First-principles data

Within G0W0@ωB97X-D3(BJ)//ωB97X-D3(BJ), gaseous Ti(NEt2)4 (name: tetrakis(diethylamido)titanium) (remark: not checked against measurements) is found to have an ionisation energy of occupied level 13, counted from the highest, degenerate levels grouped of 14.0 eV, an ionisation energy of occupied level 14, counted from the highest, degenerate levels grouped of 14.3 eV, an ionisation energy of occupied level 15, counted from the highest, degenerate levels grouped of 15.0 eV, an ionisation energy of occupied level 16, counted from the highest, degenerate levels grouped of 15.4 eV, an ionisation energy of occupied level 17, counted from the highest, degenerate levels grouped of 15.9 eV and an ionisation energy of occupied level 18, counted from the highest, degenerate levels grouped of 16.3 eV.
the step SiCl₄* → SiCl₃* + Cl* on Si-precovered CsCl-type RuSi(110) (Ru/Si termination, 14.4 Si nm⁻²) (0.97 nm² cell) was studied in optB88-vdW//rev-vdW-DF2 (remark: not checked against measurements; the surface itself rearranges), where its surface reaction energy ΔE, each adsorbate in its own cell equals -0.88 eV.
CH₃* on NbSi₂(10-12) (Si-terminated) with 3.9 Cl per nm² pre-adsorbed (1.53 nm² cell) was studied in rev-vdW-DF2, where its shortest C–Si bond length between adsorbate and surface equals 1.91 Å and its C–H bond length in the adsorbate equals 1.10 Å.
Within r²SCAN with half a core hole, an O atom (neighbours Ga at 1.85 Å (which has 4 O), Zn at 1.95 Å (4 O), In at 2.01 Å (5 O)) in amorphous InGaZnO4 of low density (5.24 g/cm³) (defect-free, quenched sample 6, 1 eV broadening, energy scale calibrated to ZnO's measured peak) (remark: not checked against measurements; a learned potential made the glass) is found to have an O K-edge XANES peak height (absolute cross section, peak 1 of 3) of 0.91 Mb, an O K-edge XANES peak height (absolute cross section, 2nd of 3 peaks) of 1.30 Mb and a photoabsorption cross-section σ at the 3rd of 3 O K-edge peaks of 0.53 Mb.
Within r²SCAN on HSE06 geometries, the lutetium–silicon complex (Lu_Hf–Si_Hf) in monoclinic HfO₂ (charge 0, spin 1/2, about C1 symmetry, nucleus: Lu with 7 O at 2.13 to 2.85 Å, part of the defect, 4.64 Å from the atom with the most spin) (remark: a lower, rearranged state exists) is found to have an atomic spin population (Voronoi partitioning) of 0.004 electrons.
The etch step (*Si)3SiI + HI(g) → (*Si)2SiI2 + *SiH (HI breaking the Si-Si back bond) on Si(111) with a monolayer of H (one on each outermost Si atom) (1.15 nm² cell) was studied in HSE06-D3(BJ)//r²SCAN+rVV10 (remark: not checked against measurements), where its energy change on adsorption of the intact reactant (negative if bound) equals -0.31 eV and its energy of reaction (infinitely separated reactants to product) equals 0.59 eV.
The boron–hydrogen complex (B_Si–Hᵢ) in hafnon (HfSiO₄) (charge -1, spin 1/2, about C1 symmetry, nucleus: B with 3 O at 1.44 to 1.48 Å, part of the defect and with the most spin) was studied in DFT-HSE06 (remark: this charge is never the stable one; in a test radical the isotropic part was over 25% off the all-electron value), where its boron-11 hyperfine tensor eigenvalue closest to zero equals 193 MHz, its middle ¹¹B hyperfine tensor eigenvalue (ordered by magnitude) equals 194 MHz, its ¹¹B principal hyperfine component Azz (largest in magnitude) equals 281 MHz and its core spin-polarisation contribution to the ¹¹B Fermi contact term equals -31.7 MHz.
hydrogen loss from adsorbed HCOOH (HCOOH* → HCOO* + H*) on the Rh(111) slab carrying 1.9 preadsorbed C5H4Me groups per nm² (1.57 nm² cell) was studied in r²SCAN+rVV10//rev-vdW-DF2 (remark: not checked against measurements; the slab's lower magnetic state isn't used), where its surface reaction energy ΔE, each adsorbate in its own cell equals -0.99 eV.
Within DFT-r2SCAN, an O atom (bonded to 1 Ga and 2 Zn; 2.95 Å from the defect) at interstitial H (charge -1; as H on metal; nearest metals Ga at 1.7 Å, Zn at 1.7 Å, Ga at 2.6 Å, Zn at 2.9 Å and Zn at 3.3 Å) in non-crystalline Ga-Zn oxide of metal composition Ga:Zn = 1:2 (remark: such values missed their lab check; a learned potential made the glass; usually not the lowest form at this charge) is found to have a ¹⁷O NMR quadrupolar coupling parameter C_Q of 2.59 MHz and an EFG tensor asymmetry of 0.52.
Within HISS + one-dimensional multiphonon theory with HSE06 coupling, the zinc–vacancy complex (Zn_Ga–V_As) in GaAs (net spin 0 μB at charge 0 and 1 μB at charge -1, in a metastable form at charge 0) (remark: one charge is never the lowest (negative U); such values missed their lab check badly, and real capture can be far faster) is found to have a direct multiphonon-emission cross section for conduction-band electron capture at 300 K, q = 0 of 2.6e-15 cm².
the surface step Ti(C₆H₆)₂* → Ti(C₆H₆)* + C₆H₆* on Si-terminated C54-TiSi₂(111) with a preadsorbed CH₃ coverage of 7.7 nm⁻² (1.82 nm² cell) was studied in harmonic transition-state theory on RPBE//rev-vdW-DF2 (remark: the surface itself rearranges; may be too fast, as any rise to the separated fragments isn't counted), where its log10(reaction probability per collision from the gas) at 300 °C, site blocking by the layer ignored equals -26.9.
Within PBEsol + non-self-consistent spin-orbit coupling on rescaled r²SCAN geometries, a free-standing [2-1-10] NW (diameter 1.2 nm) of Pd₂Al₃ (No. 164) (30 atoms per repeat, as Al18Pd12, 300 K, current along the wire) (remark: not checked against measurements) is found to have a ballistic electrical conductance for a chemical potential shift of -0.2 eV of 7.55 G₀, a ballistic electrical conductance for a chemical potential shift of -0.1 eV of 6.69 G₀, a ballistic electrical conductance for a chemical potential shift of +0.1 eV of 7.59 G₀ and a ballistic electrical conductance for a chemical potential shift of +0.2 eV of 7.28 G₀.
An O atom (neighbours Zn at 1.86 Å (which has 3 O), Zn at 1.90 Å (4 O), Zn at 1.94 Å (4 O); 3.28 Å from the defect) at an O vacancy (charge 0; the missing O was bonded to 1 In and 3 Zn; nearest metals In at 1.3 Å, Zn at 1.7 Å, Zn at 2.4 Å, Zn at 2.6 Å and Zn at 3.5 Å) in non-crystalline In-Zn oxide of metal composition In:Zn = 1:2 (1 eV broadening, energy scale calibrated to ZnO's measured peak) was studied in r²SCAN with a full core hole (remark: such values missed their lab check; a learned potential made the glass), where its O K-edge absorption onset at a cross section of 0.25 Mb equals 531.19 eV, its O K-edge XAS centroid (528–548 eV) equals 538.43 eV, its E_peak (O K-edge XAS, peak 1 of 3) equals 536.7 eV, its O K-edge absorption peak energy (2nd of 3 peaks) equals 541.5 eV and its O K-edge XANES peak position (peak 3 of 3) equals 545.4 eV.
An O atom (bonded to 3 In; to 4 In without the defect; 3.51 Å from the defect) at an O vacancy with one H 2.7 Å away (charge -1; as H on metal; the missing O was bonded to 2 In and 1 Ga; the metals nearest to the vacant site are In at 1.5 Å, Ga at 1.7 Å, In at 2.9 Å, Zn at 3.2 Å and In at 3.3 Å) in amorphous 3:1:1 indium-gallium-zinc oxide was studied in HSE06 on r²SCAN geometries (remark: such values missed their lab check; a learned potential made the glass; metals trap two of the electrons, and in HSE06 such forms are almost never as stable as charge +1; includes a lasting rearrangement of the glass), where its ¹⁷O NMR quadrupolar coupling parameter C_Q equals 4.03 MHz.
Within harmonic transition-state theory on optB88-vdW//rev-vdW-DF2, the elementary step CH₃OH* → CH₂OH* + H* on CO-covered Mo(321) with 9.0 preadsorbed CO per nm² (1.11 nm² cell) (remark: the same calculation in rev-vdW-DF2 missed its lab check on clean surfaces' barriers; the layer rearranges into a higher form than its reference, and a lower one may exist; the layer has a lower arrangement that the search missed; the search may have missed a lower arrangement of the layer) is found to have a common logarithm of the rate constant of the back reaction in s⁻¹ per site, at 300 °C and unit coverages of 3.6.
BF₃* → BF₂* + F* on Pt(111) was studied in rev-vdW-DF2 (remark: not checked against measurements), where its surface reaction energy ΔE, each adsorbate in its own cell equals 1.27 eV.
Within PBE0-D4//rev-vdW-DF2, solid C10H24B2N4 (SMILES CN(C)B(C#CB(N(C)C)N(C)C)N(C)C) (molecular crystal, space group P-1, 4 formula units per primitive cell) (remark: the same calculation in rev-vdW-DF2 missed its lab check on differences between like compounds) is found to have an E_sub (no ZPE or thermal corrections) of 102.5 kJ/mol, an enthalpy of sublimation at 298 K, estimated as the static sublimation energy minus 2RT of 97.6 kJ/mol and a D4 dispersion correction to the static sublimation energy of 116.1 kJ/mol.
The etch step *TaO + *Cl → TaOCl(g) (the Ta is an adatom, and takes Cl from the terrace) on Ta(110) with 4.9×10¹⁴ cm⁻² Cl adsorbed on the terrace (1.23 nm² cell) was studied in r²SCAN+rVV10 (remark: not checked against measurements; other bonds change too), where its reaction energy to the adsorbed products, before desorption equals 0.03 eV.
cubic zinc-blende GaN with 16.7% of the cations substituted by Li and 16.7% by Ta (stress-free, one quasi-random Ga32Li8Ta8N48 cell) was studied in r²SCAN+rVV10 (remark: not checked against measurements), where its a lattice parameter equals 4.557 Å.
Within r²SCAN+rVV10//rev-vdW-DF2, the reaction Si₃H₈* → SiH₃SiH₂* + SiH₃* on Co/Si-terminated CoSi(100) precovered with 3.4 CO per nm² (1.17 nm² cell) (remark: the same calculation in rev-vdW-DF2 missed its lab check on clean surfaces' barriers; it may split as it lands; the barrier may be too low, as DFT didn't follow the whole path; the slab's lower magnetic state isn't used) is found to have an activation energy (Ea) relative to the adsorbed reactant state of 0.71 eV.
polar orthorhombic (Pca21) Hf0.5Zr0.5O2 with Sn on 6.25% of the cation sites (clamped to the polar phase's (001) plane at 0% biaxial strain, in its own lowest orientation, one quasi-random Hf15Zr15Sn2O64 cell) was studied in r²SCAN+rVV10, where its cell volume normalised by the number of cation sites equals 33.51 Å3 and its average in-plane stress (positive = tensile, negative = compressive) equals 0.0 GPa.
Within optB88-vdW//rev-vdW-DF2, the reaction cyclo[CH(SiH2)CHCHCHCH]* → (Cp)* + SiH2* on Si-terminated HfSi(210) (axes b < c < a) (remark: the same calculation in rev-vdW-DF2 missed its lab check) is found to have an activation energy (Ea) relative to the adsorbed reactant state of 0.25 eV.
The recoil ejection of O from the surface of initially bare W(110), then modified (added O: 21.2 per nm²) (kick along the outward normal to the O atom, which has 1 O-W bond to the surface and is outermost, 0.85 nm² cell at 0 K) was studied in RPBE on r²SCAN geometries (remark: the same calculation in r2SCAN missed its lab check on differences between elements' cohesive energies), where its energy cost of removing a neutral oxygen atom with all atomic positions fixed equals 7.81 eV.
Within DFT-r2SCAN, cleavage fracture on a (111) plane decorated with Ti_Co substitutional defects in CoSi₂ (No. 225) (fluorite-type structure, 2.05 Ti per nm² or 1 per 4 primitive cells of the plane, neutral cell, cut between atomic planes 1.53 Å apart, with Si outermost on both sides) is found to have a decohesion energy for complete rigid separation of 3.259 J/m².
the gas-phase reaction Ru(C2H5)Cp(CO)2 + Si(OH)3(Si(OH)3) → Ru(Si(OH)3)Cp(CO)2 + Si(OH)3(CH2CH3) (second reactant: a molecular model of an oxygen vacancy, which is an Si-Si bond; surface modeled: silica) was studied in r²SCAN-D4//ωB97X-D3(BJ) (remark: not checked against measurements), where its ΔrH(298 K) equals -148.4 kJ/mol.
yttrium at the coincidence interface joining Cu(111) to bcc Ta(110) (one solute atom per 0.78 nm², matched at 14:10 surface cells, rotated by 10.2°, Ta strained by 3.1% and -2.7%) was studied in DFT-r2SCAN (remark: this method missed its lab check; an idealized interface, with no sites tried inside the Ta; the conductor would break within itself first), where its Rice-Wang ΔW_sep per solute, solute retained on the cleaved Cu surface (< 0 embrittling) equals -1.19 eV and its Δ(2γ_int), solute on the Cu fracture surface equals -0.25 J/m².
polar Pca2₁ Hf₀.₅Zr₀.₅O₂ containing Tb on 18.8% of cation sites together with compensating O-site vacancies on 4.69% of O sites (stress-free, one quasi-random Hf13Zr13Tb6O61 cell, uniform polarization reversal with oxygen crossing the cation planes, through Pbcm) was studied in DFT-r2SCAN (remark: not checked against measurements; the polar phase is strongly distorted; a more distorted form of the stress-free polar phase is lower), where its polarization switching barrier equals 132.4 meV per formula unit, its energy offset of the reversed-polarization state from the starting state, without dopant migration equals 39.2 meV per formula unit and its c-axis spontaneous polarization, half the polarization change on switching equals 71.9 μC/cm².
A Zn atom (bonded to 4 O; 3.69 Å from the defect) at an O vacancy holding one H (charge +1; as H on metal; the missing O was bonded to 1 In and 3 Zn; nearest metals Zn at 1.7 Å, Zn at 2.2 Å, In at 2.2 Å, Zn at 2.5 Å and Zn at 3.2 Å) in non-crystalline In-Zn oxide of metal composition In:Zn = 1:3 was studied in LAK on r²SCAN geometries (remark: such values missed their lab check; a learned potential made the glass), where its C_Q(⁶⁷Zn) equals 18.1 MHz.
Within r²SCAN+rVV10, a free-standing (110) film of 8 cation layers cut from monoclinic (P21/c) Hf0.5Zr0.5O2 (Hf and Zr in alternate planes, with 3 HF taken up on each face per 38 Å² cell) (remark: the same calculation in HSE06 missed its lab check; sensitive to the arrangement of H; the k-mesh can miss a band edge) is found to have an IE from the bulk valence band edge (higher-E_vac face) of 8.08 eV and an ionisation energy I from bulk Ev at the face with lower E_vac of 7.96 eV.
Within TASK on r²SCAN geometries, wurtzite CdS (P6₃mc) in which 2.78% of the Cd sites hold Al, a dopant density of 5.5×10²⁰ cm⁻³ (periodic array of neutral dopants, at the undoped r2SCAN+rVV10 lattice, no spin-orbit coupling) (remark: the same calculation in HSE06 missed its lab check) is found to have a Burstein–Moss shift ΔEBM (undoped host, rigid bands, same electron concentration) of 0.967 eV, an electron effective mass from the plasma frequency (undoped host, rigid bands, same n) of 0.396 m₀ and a bare plasma frequency ωp of the pristine host under rigid-band n-type doping to the same carrier density of 1.39 eV.
the reaction cyclo[CH(SiCl)CHCHCHCH]* → cyclo[CH(Si)CHCHCHCH]* + Cl* on Sc/Si-terminated ScSi(010) (axes c < a < b) was studied in harmonic transition-state theory on r²SCAN+rVV10//rev-vdW-DF2 (remark: the same calculation in rev-vdW-DF2 missed its lab check on barriers), where its log10 kf(200 °C) in s⁻¹ equals 12.1, its log10 kf(300 °C) in s⁻¹ equals 12.2, its log10 kf(400 °C) in s⁻¹ equals 12.2 and its common logarithm of the rate constant of the back reaction in s⁻¹ per site, at 300 °C and unit coverages equals -5.1.
Within RPBE//rev-vdW-DF2, the reaction AlH(acac)* → Al(acac)* + H* on Al-terminated Ni2Al3(10-11) (acac: acetylacetonate) (remark: this method puts whole depositions too far uphill) is found to have a surface reaction energy ΔE, each adsorbate in its own cell of 0.35 eV.